DFT results

DFT-PBEsol gives the band of the O-H stretch of weakly hydrogen-bonded OH bonded to Si (the higher in wavenumber of 2 such; 2 modes per cell) at the reacting site before the step Mo(CO)6 → Mo(CO)5* + CO on α-cristobalite SiO2(101) surface with 4.9 single silanol groups per nm² (1.6 nm² surface cell) a mean bond distance of the stretching bonds of 0.979 Å.
DFT-HSE06 predicts that interstitial Co in MgAl2O4 spinel in Fd-3m (remark: a lower state may be missing; this method missed its lab check on levels) has a zero-phonon transition energy for hole capture by the q = +1 defect of 3.90 eV, a dFC (hole capture, initial charge state +1) of 1.22 eV, a mean phonon energy of the q → q + 1 hole-capture transition with q = +1 of 86 meV, a lower-bound Huang-Rhys factor for capture of a hole by the defect with charge +1 of 14.1, a crossing-point barrier for nonradiative multiphonon hole capture by the center in charge state +1 of 1.48 eV and a PL peak position for radiative hole capture by the +1 charge state of 2.68 eV.